formula	symmetry	functional	enthalpy of formation [eV per atom]	experimental value
Al1 Cr1 N5 Sc3	P2/c	DFT (r2SCAN)	-1.74	-
Fe1 P5 Si3	P1	r2SCAN+rVV10	-0.23	-
Cu3 Ru1 Si3	P63/mmc	DFT (r2SCAN)	-0.04	-
IrP2O5	C2/c	r2SCAN+rVV10	-1.80	-
Ga1 Se2 Zn1	P-3m1	r2SCAN+rVV10	-0.60	-
Mo1 O3 Sr1	P63/mmc	DFT (r2SCAN)	-2.60	Mo1 O3 Sr1 (Pm-3m): formation enthalpy = -1280 kJ/mol, or -2.653 eV/atom
C1 Sn2	Pmma	DFT (r2SCAN)	0.15	-
MnCoRu6	Pmm2	DFT (r2SCAN)	0.04	-
Al(NO3)2F	P4bm	r2SCAN+rVV10	-1.25	-
Cr1 Fe1 Ni2	C2/m	DFT (r2SCAN)	-0.01	-
Hf5 Nb3	Pmmn	DFT (r2SCAN)	0.04	-
Fe1 Li4 Nb1 O11 Si2	Pm	DFT (r2SCAN)	-2.40	-